Simulation summary

Formula	Space group	System	Method	Result
Ga<sub>6</sub>Co<sub>5</sub>	Immm	uniaxial strain ε = -1% along [100]	r2SCAN	energy relative to the unstrained cell 1.021 meV/atom; uniaxial stress, positive in tension -2.554 GPa
Pb<sub>3</sub>Sn<sub>3</sub>STe<sub>5</sub>	Cm	-1.6% equibiaxial strain in (001)	PBEsol	energy relative to the unstrained cell 5.121 meV/atom; mean in-plane stress, positive in tension -1.690 GPa
lead zirconate	R-3c	shear strain of +4.5% between the [1-100] and [0001] directions	SevenNet-0+D3(BJ) (machine-learned potential)	energy relative to the unstrained cell 2.079 meV/atom; shear stress 1.976 GPa
MoTiNbS<sub>6</sub>	P3m1	-1% equibiaxial strain in (0001)	rVV10	energy relative to the unstrained cell 2.777 meV/atom; mean in-plane stress, positive in tension -2.314 GPa
AlGaS<sub>3</sub>	Cmc2<sub>1</sub>	-1.5% equibiaxial strain in (010)	rev-vdW-DF2	energy relative to the unstrained cell 5.308 meV/atom; mean in-plane stress, positive in tension -2.813 GPa
Cu2CdSiS2Se2	C2	+0.75% shear strain between [100] and [010]	PET-OMat-S (machine-learned potential)	energy relative to the unstrained cell 0.130 meV/atom; shear stress 0.276 GPa
ZnHgMg<sub>3</sub>S<sub>5</sub>	R3m	+1% equibiaxial strain in (11-20)	PBEsol	energy relative to the unstrained cell 1.280 meV/atom; mean in-plane stress, positive in tension 0.969 GPa
NiCo<sub>3</sub>Zr<sub>4</sub>Si<sub>4</sub>	I-42m	+1.5% equibiaxial strain in (001)	SevenNet-0 (machine-learned potential)	energy relative to the unstrained cell 5.634 meV/atom; mean in-plane stress, positive in tension 3.610 GPa
SnRhTe	P2<sub>1</sub>/c	+1.5% equibiaxial strain in (010)	r2SCAN	energy relative to the unstrained cell 6.049 meV/atom; mean in-plane stress, positive in tension 2.860 GPa
PtLi7	Fm-3m	+3% biaxial strain in the (001) plane	LDA	energy relative to the unstrained cell 1.187 meV/atom; mean in-plane stress, positive in tension 0.407 GPa
SrBa<sub>3</sub>Ge<sub>2</sub>O<sub>6</sub>	P-3m1	+1% equibiaxial strain in (10-10)	PET-OMat-S (machine-learned potential)	energy relative to the unstrained cell 0.468 meV/atom; mean in-plane stress, positive in tension 0.707 GPa
V<sub>2</sub>LiNaSe<sub>3</sub>S	C2/m	+1.5% equibiaxial strain in (001)	MACE-MPA-0 (machine-learned potential)	energy relative to the unstrained cell 2.642 meV/atom; mean in-plane stress, positive in tension 1.480 GPa